baddeleyite-type HfO₂, Ru dopant on a Hf site, net spin moment: 3 μB for charge +1, 2 μB for charge 0 by DD-r2SCAN (remark: such values missed their lab check) => luminescence band width at 0 K for capture of an electron by the defect with charge +1 0.52 eV